Calculated properties

[r2SCAN+rVV10] MgCd3Se4 (space group P-43m), (210) surface, ending in half a plane of Cd over half a plane of Se, Mg (out of MgCd) and 2 Se and, on the other side, ending in Cd (out of MgCd) over half a plane of Se, half a plane of Cd and 2 Se: avg. surface energy γ_s = 0.59 J/m^2, mean tensile surface stress τ (in-plane average) = 0.1 N/m
[r²SCAN] Ba₂SrRuO₆ (space group #87), (101) surface, a half-occupied layer of O termination above Ba, O and O and, on the other side, a half-occupied layer of O termination above Sr: avg. surface energy γ_s = 0.94 J/m^2, mean tensile surface stress τ (in-plane average) = 0.9 N/m
[r²SCAN] B2 ScAg, (100) surface, Sc termination above Ag and, on the other side, Ag termination above Sc: avg. surface energy γ_s = 1.44 J/m^2, mean tensile surface stress τ (in-plane average) = 1.3 N/m
[r²SCAN] BaMg12 (space group I4/mmm), (100) surface, ending in Mg over Mg and 4 Mg and, on the other side, ending in BaMg4 over Mg: avg. surface energy γ_s = 0.73 J/m^2, mean tensile surface stress τ (in-plane average) = 0.3 N/m
[r²SCAN] La2YRhAl3Si2 (space group Amm2), (031) surface, ending in Al over Al and Si and, on the other side, ending in Al over LaY: avg. surface energy γ_s = 1.14 J/m^2, mean tensile surface stress τ (in-plane average) = 0.5 N/m
[r²SCAN] Sc₆FeTe₂ (space group #189), (112̄0) surface, Sc termination above 2 Sc and, on the other side, Sc termination above 2 Sc and FeTe₂: avg. surface energy γ_s = 0.97 J/m^2, mean tensile surface stress τ (in-plane average) = 0.4 N/m
[r²SCAN] TaRuRhZn (space group F-43m), (100) surface, ending in TaZn over RuRh and, on the other side, ending in RuRh over TaZn: avg. surface energy γ_s = 3.14 J/m^2, mean tensile surface stress τ (in-plane average) = 3.4 N/m
[r²SCAN] CaZnGe (space group P-6m2), (10-11) surface, ending in Ca over half a plane of Zn and 2 Ge and, on the other side, ending in Ca over half a plane of Zn and ZnGe: avg. surface energy γ_s = 1.26 J/m^2, mean tensile surface stress τ (in-plane average) = -0.2 N/m
[r²SCAN] CaGe₄O₉ (space group #5), (201̄) surface, O termination above Ge: avg. surface energy γ_s = 1.21 J/m^2, occupied surface-state energy relative to the VBM = 0.75 eV, surface LUMO depth below the bulk conduction band minimum = 0.25 eV, mean tensile surface stress τ (in-plane average) = 0.6 N/m
[r²SCAN] Ba₂Sc₂O₅ (space group #15), (101̄) surface, ScO termination above O and, on the other side, Ba termination above 2 O: avg. surface energy γ_s = 0.80 J/m^2, occupied surface-state energy relative to the VBM = 0.46 eV, mean tensile surface stress τ (in-plane average) = -0.3 N/m
[r²SCAN] Sr₆Al₇O₁₆ (space group #220), (100) surface, Al termination above SrO₂ and, on the other side, SrO₂ termination above 2 O: avg. surface energy γ_s = 1.01 J/m^2, mean tensile surface stress τ (in-plane average) = -0.1 N/m
[r²SCAN] SrPdAgGe2 (space group I-4m2), (101) surface, ending in Sr over Pd and, on the other side, ending in Ag over Ge: avg. surface energy γ_s = 0.95 J/m^2, mean tensile surface stress τ (in-plane average) = 0.8 N/m